First-principles data

YCr2Si2 (I4/mmm) by GGA-PBEsol -> density of electronic states g(E) within roughly 0.2 eV on either side of the Fermi level 0.440 states/eV per atom, largest local magnetic moment (spin contribution) 1.855 μB
tetragonal V2Au3Zn (No. 123) by GGA-PBEsol (remark: not the ground state; doubtful) -> density of electronic states g(E) within roughly 0.2 eV on either side of the Fermi level 0.949 states/eV per atom
HgTiPt6 (P4/mmm) by LAK -> density of electronic states g(E) within roughly 0.2 eV on either side of the Fermi level 0.713 states/eV per atom
tetragonal LuOs2Ge2 (No. 139) by PBEsol+SOC -> density of electronic states g(E) within roughly 0.2 eV on either side of the Fermi level 0.669 states/eV per atom